Compound, Space group, Theory, Result
orthorhombic intermetallic Rh4Cu3Ag2, Imm2, PBEsol, power reflection coefficient at 589 nm 68.15 %; index of refraction at 589 nm 2.755; k at 589 nm 4.528; index of refraction at 193 nm 0.975; k at 193 nm 1.714
ZnPb3Se4, Pm-3m, optB88-vdW, power reflection coefficient at 589 nm 51.43 %; index of refraction at 589 nm 4.540; k at 589 nm 2.588; index of refraction at 193 nm 0.990; k at 193 nm 1.479
cubic intermetallic Li8Rh4Al3Ga, P-43m, PBEsol, power reflection coefficient at 589 nm 68.52 %; index of refraction at 589 nm 1.651; k at 193 nm 1.121
tetragonal intermetallic V12Cr2FeRu, I4/mmm, PBEsol, power reflection coefficient at 589 nm 63.03 %